DFT results

Within r2SCAN+rVV10, H2Se/hydroxylated m-ZrO2(-111), bridging OH density 4.5 nm⁻² (coverage 0.75 per nm², intact) (remark: at best metastable, as a reacted form is lower in r2SCAN+rVV10) is found to have a minimum Se-Zr distance between adsorbate Se and surface Zr of 3.06 Å and a largest Se-H bond length change, adsorbed minus free molecule of 0.022 Å.
Within HSE06 on r2SCAN geometries, C on B's site at the coherent twin boundary on (111) in BN (F-43m) (a rotation twin, charge +1) (remark: not checked against measurements) is found to have a dopant segregation energy at the site closest to the fault plane, taken from the side of the polar fault with the lower dopant energy, negative values meaning segregation is favored of 0.079 eV and a dopant segregation energy at the most favorable site near the fault, taken from the side of the polar fault with the lower dopant energy, negative values meaning segregation is favored of -0.022 eV.
A substitutional P impurity at the N site in β-Si3N4 (P63/m) (on the N site with 3 Si neighbours at a mean 1.74 Å, net spin 1 μB at charge -1 and 0 μB at charge -2, in a metastable form at charge -1) was studied in DD-r2SCAN (remark: one charge is never the lowest (negative U); such values missed their lab check), where its relaxation energy in charge state -1, from the equilibrium geometry of charge state -2 equals 1.00 eV, its Huang–Rhys factor in charge state -1, starting from the geometry of charge state -2 equals 23, its effective phonon energy at charge -1, -1/-2 configuration coordinate equals 37 meV, its relaxation energy in charge state -2, from the equilibrium geometry of charge state -1 equals 1.12 eV, its Huang–Rhys factor in charge state -2, starting from the geometry of charge state -1 equals 23 and its effective phonon energy at charge -2, -1/-2 configuration coordinate equals 42 meV.
Si–Si bond rupture in aqueous medium with HF as the etching species (silicon represented by the cluster Si(SiH3)F2–SiH3) (4 further explicit waters, etchant at 1 mol/L, associative path) was studied in DLPNO-CCSD(T)/CBS//B3LYP-D4 plus ωB97M-V/SMD solvation (remark: this method missed its lab check), where its Gibbs energy change ΔG for forming the prereaction complex from the separated reactants at 25 °C equals 29.5 kJ mol⁻¹, its ΔG‡(TS1) vs. separated reactants (Si–F formation + H transfer, 25 °C) equals 34.3 kJ mol⁻¹, its G_rel of the intermediate (adduct, 25 °C, separated reactants as reference) equals 25.0 kJ mol⁻¹, its ΔG‡ of TS2 for Si–Si scission with 2 H transfers at 25 °C, measured from the separated reactants equals 77.4 kJ mol⁻¹ and its ΔGPC relative to isolated reactants (T = 25 °C) equals -91.6 kJ mol⁻¹.
Within RPBE//r2SCAN+rVV10, the removal of one surface atom as H2O(g) on hydroxylated wurtzite ZnO(0001) with 5.6 bridging OH per nm², plus 7.4 HF per nm² adsorbed on it (1.08 nm² cell) (remark: not checked against measurements; a rebuilt layer, which a real surface needn't reach; an upper bound; the polar slab has an unscreened field) is found to have a ΔE_removal at the most favorable site found, with any ligands drawn from the surface of 0.15 eV.
In migration by the vacancy mechanism in Al3Sc (Pm-3m) (on Al's site, paired with a vacancy of Al, rich limits set by the pure elements or spontaneous vacancies, ignoring other compounds) was studied in r2SCAN (remark: this method missed its lab check; diffusion in real samples may be far faster), where its Al-rich activation energy for diffusion via equilibrium vacancies equals 2.47 eV and its Sc-rich activation energy for diffusion via equilibrium vacancies equals 1.82 eV.
Within PBE0-D3(BJ)/SMD//B3LYP-D4, the aqueous cleavage of the Si-H bond of SiH(SiH3)2-H (a cluster model of silicon) by OH⁻ with N(CH3)4⁺ (3 further explicit waters, etchant at 1 mol/L, its parts already together, associative path) (remark: this method missed its lab check; no saddle was found, so a constrained structure stands in for it) is found to have a Gibbs energy at 25 °C of the second transition state, where the silicon–hydrogen bond breaks, referenced to infinitely separated reactants of 69.0 kJ mol⁻¹.
atomic H adsorbed on Si-terminated C54-TiSi2(111) precovered with 3.7 N(CH3)2 per nm² (1.36 nm² cell) was studied in rev-vdW-DF2 (remark: this method missed its lab check on clean surfaces), where its formation energy relative to H2(g) equals -0.42 eV and its adsorption energy penalty vs. the clean surface (positive = weaker binding) equals -0.15 eV.